Calculated properties

PBEsol+DMFT run on AuFe4Nb in F-43m, in the unit cell of ZrFe4Au finished: largest lasting moment of a d shell in the paramagnet = 1.579 μB, largest instantaneous moment of a d shell = 2.287 μB, mass enhancement of the quasiparticles = 3.774
PBEsol+DMFT run on AlCo7 in Fm-3m, under uniaxial strain of +0.75% in the [001] direction finished: largest lasting moment of a d shell in the paramagnet = 0.736 μB, largest instantaneous moment of a d shell = 1.648 μB, mass enhancement of the quasiparticles = 2.089
PBEsol+DMFT run on Ga2Mn2YC in P4/mmm, -3% strain along the [100] axis, no transverse cell relaxation finished: largest lasting moment of a d shell in the paramagnet = 1.351 μB, largest instantaneous moment of a d shell = 2.320 μB, mass enhancement of the quasiparticles = 2.599
PBEsol+DMFT run on NiSrBr6 in R-3m, in the unit cell of RaNiBr6 finished: largest lasting moment of a d shell in the paramagnet = 0.058 μB, largest instantaneous moment of a d shell = 1.072 μB, mass enhancement of the quasiparticles = 1.096
PBEsol+DMFT run on PdNi in R-3m, in the unit cell of NiCu finished: largest lasting moment of a d shell in the paramagnet = 0.381 μB, largest instantaneous moment of a d shell = 1.034 μB, mass enhancement of the quasiparticles = 2.053
PBEsol+DMFT run on TiHfGe2O8 in I-4 finished: largest lasting moment of a d shell in the paramagnet = 0.036 μB, largest instantaneous moment of a d shell = 1.149 μB
PBEsol+DMFT run on TiGe in P213 finished: largest lasting moment of a d shell in the paramagnet = 0.189 μB, largest instantaneous moment of a d shell = 1.642 μB, mass enhancement of the quasiparticles = 1.174
PBEsol+DMFT run on Mn5S2Te3 in R3m (remark: not the ground state) finished: largest lasting moment of a d shell in the paramagnet = 4.523 μB, largest instantaneous moment of a d shell = 4.564 μB